Calculated properties

crystal  symmetry  method  result
Ca4Mn3AlO10  Pm, #6  r2SCAN+U shifted to the HSE06 gap  refractive index along the b axis at 589 nm 2.22; refractive index for 589 nm light polarised at an angle of 14° to the a-axis 2.23; refractive index (589 nm, 12° from c) 2.35
Ca3(BO3)2  R-3c  r2SCAN shifted to the HSE06 gap  ordinary index no at 589 nm (E ⊥ c) 1.76; index of refraction for c-polarized light (589 nm) 1.66
LaY3Sc4O12  Pm, #6  r2SCAN shifted to the HSE06 gap  refractive index along the b axis at 589 nm 2.01; refractive index (589 nm, 21° from c) 2.05; refractive index for 589 nm light polarised at an angle of 21° to the a-axis 2.06
BaPm2F8  C2/m, #12  r2SCAN shifted to the HSE06 gap  refractive index (589 nm, 32° from c) 1.55; refractive index for 589 nm light polarised at an angle of 21° to the a-axis 1.56; refractive index along the b axis at 589 nm 1.57
C17H11N3  P-1, #2  r2SCAN+rVV10 shifted to the HSE06 gap  refractive index for 589 nm light polarised at an angle of 25° to the a-axis 1.68; refractive index at 589 nm for light polarized at 8° to b 2.05; refractive index (589 nm, 23° from c) 2.24
C16H12O5S  P-1, #2  r2SCAN+rVV10 shifted to the HSE06 gap  refractive index for 589 nm light polarised at an angle of 6° to the a-axis 1.72; refractive index at 589 nm for light polarized at 20° to b 1.79; refractive index (589 nm, 23° from c) 2.05
K2MgHfTe4  P2/m  r2SCAN+rVV10 shifted to the HSE06 gap  RI at 589 nm (close to the ab-plane normal) 2.91; refractive index along the b axis at 589 nm 3.46; refractive index for 589 nm light polarised at an angle of 3° to the a-axis 3.84
SrGa2NpBr8  P2/m, #10  r2SCAN+rVV10 shifted to the HSE06 gap  refractive index for 589 nm light polarised at an angle of 43° to the a-axis 1.90; refractive index (589 nm, 41° from c) 1.96; refractive index along the b axis at 589 nm 1.96
LiCa2NpN4  I4/mmm, #139  r2SCAN shifted to the HSE06 gap  ordinary index no at 589 nm (E ⊥ c) 3.27; index of refraction for c-polarized light (589 nm) 2.81
K3TlI4  I4/mmm, #139  r2SCAN shifted to the HSE06 gap+SOC  ordinary index no at 589 nm (E ⊥ c) 2.04; index of refraction for c-polarized light (589 nm) 1.97
CaB4O6F2  P-1, #2  r2SCAN shifted to the HSE06 gap  index of refraction at 589 nm for light polarized perpendicular to the ab-plane 1.45; refractive index for 589 nm light polarised at an angle of 11° to the a-axis 1.52; refractive index at 589 nm for light polarized at 18° to b 1.52
Dy2O2(SO4)  C2/c, #15  r2SCAN shifted to the HSE06 gap  n(589 nm) for E ⊥ bc 1.84; index of refraction for c-polarized light (589 nm) 1.89; refractive index along the b axis at 589 nm 1.89
LiMnP4O12  P1, #1  r2SCAN+U shifted to the HSE06 gap  refractive index at 589 nm for light polarized at 43° to b 1.57; refractive index (589 nm, 42° from c) 1.60; refractive index for 589 nm light polarised at an angle of 32° to the a-axis 1.68
BaFe3(PO4)3  Imma  r2SCAN+U shifted to the HSE06 gap  refractive index along the a axis at 589 nm 1.92; refractive index along the b axis at 589 nm 1.81; index of refraction for c-polarized light (589 nm) 1.86
K3PdH3  P42/mnm, #136  r2SCAN shifted to the HSE06 gap  ordinary index no at 589 nm (E ⊥ c) 2.10; index of refraction for c-polarized light (589 nm) 2.25
C16H11Cl4CsO6  P-1  r2SCAN+rVV10 shifted to the HSE06 gap  refractive index for 589 nm light polarised at an angle of 45° to the a-axis 1.50; refractive index at 589 nm for light polarized at 45° to b 1.83; refractive index (589 nm, 43° from c) 1.91